DFT results

AgCuZnSiTe4 [I-4] was studied in DD-r²SCANH with spin-orbit coupling, where its excess of the least direct gap over the band gap by DD-r2SCANH equals 0.00 eV.
Within DD-r²SCANH with spin-orbit coupling, Ga₃InO₆ [Cm, #8] is found to have an excess of the least direct gap over the band gap by DD-r2SCANH of 0.06 eV.
Within DD-r²SCANH with spin-orbit coupling, GaCuSeS [Pmm2, #25] is found to have an excess of the least direct gap over the band gap by DD-r2SCANH of 0.00 eV.
Within DD-r²SCANH with spin-orbit coupling, CdAsP [I2₁2₁2₁, #24] is found to have an excess of the least direct gap over the band gap by DD-r2SCANH of 0.59 eV.
Within DD-r²SCANH with spin-orbit coupling, HfAg₂Te₃ [C2/m, #12] is found to have an excess of the least direct gap over the band gap by DD-r2SCANH of 0.13 eV.
Within DD-r²SCANH with spin-orbit coupling, In4AsP3 [Amm2] is found to have an excess of the least direct gap over the band gap by DD-r2SCANH of 0.00 eV.
Sn₂CdBeP₄ [I4̄, #82] was studied in DD-r²SCANH with spin-orbit coupling, where its excess of the least direct gap over the band gap by DD-r2SCANH equals 0.02 eV.
Within DD-r²SCANH with spin-orbit coupling, ZnMgSe₂ [Pmn2₁, #31] is found to have an excess of the least direct gap over the band gap by DD-r2SCANH of 0.00 eV.
Within DD-r²SCANH with spin-orbit coupling, CsCuAu2S2 [C2/m] is found to have an excess of the least direct gap over the band gap by DD-r2SCANH of 0.38 eV.
ZrSc₂O₅ [Pnma, #62] was studied in DD-r²SCANH with spin-orbit coupling, where its excess of the least direct gap over the band gap by DD-r2SCANH equals 0.00 eV.
kesterite-type ZnCu₂SiTe₄ was studied in DD-r²SCANH with spin-orbit coupling, where its excess of the least direct gap over the band gap by DD-r2SCANH equals 0.17 eV.
Mg2GaSbO6 [R3] was studied in DD-r²SCANH with spin-orbit coupling, where its excess of the least direct gap over the band gap by DD-r2SCANH equals 0.19 eV.